First-principles data

Formula, Space group, Case, Functional, Result, experimental value
Ti5GeSb2, I4/mcm, -, DFT (r2SCAN), average volume per atom 17.5 Å3/atom, -
hexagonal Fe6Si2B, No. 189, -, DFT (r2SCAN), maximum on-site magnetic moment 2.45 Bohr magnetons; saturation magnetization 1.61 T; magnitude of the spin polarisation of the Fermi-level density of states 47 %; energy of the lowest non-ferromagnetic order relative to the ferromagnetic state 61 meV per magnetic atom, -
SrRu2Te5, Pmn21, -, DFT (r2SCAN), average volume per atom 26.8 Å3/atom, -
Bi2TeSe6, C2, -, r2SCAN+rVV10, density 6.66 g/cc; decomposition energy (negative if stable) 11 meV/atom; cohesive energy (E_coh) 2.88 eV per atom; electronic density of states at the Fermi level N(E_F) 0.04 per eV per atom, -
rhombohedral cadmium tin arsenide, No. 166, -, r2SCAN+rVV10, ΔH_f -0.05 eV per atom, CdSnAs2 (I-42d): formation enthalpy -60.7 kJ/mol
orthorhombic Ti3MoN5 (titanium molybdenum nitride), No. 38, -, DFT (r2SCAN), average volume per atom 10.2 Å3/atom, -
Mn2TiO6, Pmn21, -, DFT (r2SCAN), shear elastic modulus 91 GPa; elastic modulus 234 GPa, -
trigonal MoMn3Al2C2 (molybdenum manganese aluminum carbide), No. 156, -, DFT (r2SCAN), ΔH_f -0.18 eV per atom, -
trigonal intermetallic V2Mn3Al, No. 164, -, DFT (r2SCAN), magnetic moment per atom 0.68 μB/atom, -
hexagonal BaTcO3 (barium technetium oxide), No. 194, (10-10)-oriented surface, DFT (r2SCAN), ionisation energy 3.07 eV, -
β-SnSe, Cmcm, -, G0W0 from r2SCAN (with r2SCAN's spin-orbit coupling added), "calculated min. direct gap (G0W0, incl. SOC) 0.73 eV; calculated energy difference between the lowest direct and fundamental quasiparticle gaps (G₀W₀ including spin–orbit coupling) 0.09 eV", -
tetragonal BeTiN2 (beryllium titanium nitride), No. 115, -, hybrid DFT (HSE06), calculated electronic band gap 3.41 eV, -